{"compound": "subsurface interstitial F under the N-terminated ε-TaN(10-11) surface", "system": "1.2 F atoms/nm², most stable site 2.15 to 4.3 Å deep", "method": "rev-vdW-DF2", "frozen-host frequency of the lowest-lying of the three vibrational modes of the fluorine atom [cm^-1]": 506, "frequency ν of the second stiffest of the three localized F modes with the host held fixed [cm^-1]": 518, "frozen-host frequency of the hardest of the three vibrational modes of the fluorine atom [cm^-1]": 529}